H-terminated Si(100)-(2×1), one H per dimer atom, etch step (*Si)2(*SiH)GeF + HF(g) → (*Si)2GeF2 + *SiH2 (HF breaking the Ge-Si dimer bond; Ge in place of the reacting Si atom), 1.18 nm² cell by ωB97M-V//r2SCAN+rVV10 (remark: not checked against measurements) -> adsorption energy before reaction (negative if bound) -0.46 eV, reaction energy (from the separated reactants to the product) -0.75 eV
α-cristobalite SiO2(101) with 4.9 single silanols per nm², reaction O-AlMe2* + H → O-AlMe* + CH4 (ligand's removal by a hydrogen atom; following O-H* + AlMe3 → O-AlMe2* + CH4; the grafted Al is bonded to one O and one OH of the surface), 1.63 nm² cell by RPBE//r2SCAN+rVV10 (remark: not checked against measurements) -> adsorption energy before reaction (negative if bound) 0.06 eV, reaction energy (from the separated reactants to the separated products) -1.25 eV, reaction energy (from the separated reactants to the adsorbed products, before desorption) -1.17 eV, desorption energy of the gaseous product -0.08 eV